Calculated properties

Formula  Case  Functional  Remark  Result
initially bare Cu(100), after adsorbing 1.0 I per nm²  reaction HI(g) → I(surface) + 1/2 H2(g), 1.01 nm² cell  rev-vdW-DF2//r2SCAN+rVV10  r2SCAN+rVV10 missed its lab check  average reaction energy from zero to this coverage -1.87 eV
originally adsorbate-free β-Si₃N₄(10-10) following uptake of 3.0 Cl atoms nm⁻²  reaction HCl(g) → Cl(surface) + 1/2 H2(g), periodic surface cell, 1.32 nm² in area  r2SCAN+rVV10  not checked against measurements; a rebuilt layer, which a real surface needn't reach  average reaction energy from zero to this coverage -2.24 eV
restructured clean m-HfO₂(001) after substituting 2 Cl for each of 5.7 O atoms per nm²  reaction O(surface) + 2 HCl(g) → 2 Cl(surface) + H2O(g), periodic surface cell, 1.05 nm² in area  rev-vdW-DF2//r2SCAN+rVV10  not checked against measurements; a rebuilt layer, which a real surface needn't reach  average reaction energy from zero to this coverage -1.21 eV; average reaction energy from 2.8 per nm² to this coverage -0.70 eV
initially bare Al(100), after adsorbing 18.9 H per nm²  reaction 1/2 H2(g) → H(surface), 1.27 nm² cell  RPBE//r2SCAN+rVV10  r2SCAN+rVV10 missed its lab check  average reaction energy from zero to this coverage 0.16 eV; average reaction energy from 12.6 per nm² to this coverage 0.20 eV
hydroxylated α-Al2O3(0001), with 15.3 bridging OH per nm², after replacing 5.1 OH per nm² by Cl  reaction OH(surface) + 1/2 Cl2(g) → Cl(surface) + 1/2 O2(g) + 1/2 H2(g), 1.37 nm² cell  RPBE//r2SCAN+rVV10  not checked against measurements; a rebuilt layer, which a real surface needn't reach  average reaction energy from zero to this coverage 1.48 eV
initially bare bixbyite In₂O₃(111) surface at hydrogen coverage of 2.3 atoms nm⁻²  reaction 1/2 H2(g) → H(surface), periodic surface cell, 1.78 nm² in area  rev-vdW-DF2//r2SCAN+rVV10  not checked against measurements; electrons probably enter the slab's conduction band, so it's sensitive to the cell and method  average reaction energy from zero to this coverage -0.63 eV
initially bare Ge(100), with buckled dimers (p(2×2)), after adsorbing 7.8 H per nm²  reaction H(g) → H(surface), 1.28 nm² cell  RPBE//r2SCAN+rVV10  r2SCAN+rVV10 missed its lab check on metals; a rebuilt layer, which a real surface needn't reach  average reaction energy from zero to this coverage -2.57 eV
clean rutile TiO₂(110) surface after O → 2 F exchange at 7.8 O sites per nm²  reaction O(surface) + 2 HF(g) → 2 F(surface) + H2O(g), periodic surface cell, 1.15 nm² in area  rev-vdW-DF2//r2SCAN+rVV10  not checked against measurements; a rebuilt layer, which a real surface needn't reach; sensitive to the slab's thickness  average reaction energy from zero to this coverage -1.22 eV; average reaction energy from 5.2 per nm² to this coverage -0.99 eV
HCl-covered Si(111):H (one H atop each top-layer Si atom, 5.2 adsorbed HCl per nm²)  reaction HCl(g) → HCl(surface, split or whole), periodic surface cell, 1.15 nm² in area  HSE06//r2SCAN+rVV10  r2SCAN+rVV10 missed its lab check on metals; a rebuilt layer, which a real surface needn't reach  average reaction energy from zero to this coverage -0.52 eV; average reaction energy from 3.5 per nm² to this coverage -0.61 eV